First-principles data

DFT-r2SCAN gives Au3Si (gold silicide) (I4/mcm) (on the lattice of Ir3Si) a density of states N(E) averaged over approximately E_F ± 0.2 eV of 0.322 states/eV per atom.

OFR2 predicts that Zr2C (P-3m1) has a density of states N(E) averaged over approximately E_F ± 0.2 eV of 0.663 states/eV per atom and an average v_F of 3.006 10⁵ m/s.

DFT-PBEsol predicts that the Hf-Au-Cu-Al compound HfAuCuAl (F-43m) (on the lattice of HfIrCuAl) has a density of states N(E) averaged over approximately E_F ± 0.2 eV of 0.308 states/eV per atom, an average v_F of 7.242 10⁵ m/s, a free-carrier plasma energy averaged over all directions of 5.590 eV and a ⟨ρλ⟩ (orientational average) of 12.56 10⁻¹⁶ Ω m².

r²SCAN-L gives ordered Ba0.5Sr0.5F (R-3m) (+1.5% biaxial strain in the (0001) plane) a density of states N(E) averaged over approximately E_F ± 0.2 eV of 0.258 states/eV per atom, an elastic strain energy of 1.965 meV/atom and a mean in-plane normal stress in the tension-positive convention of 1.027 GPa.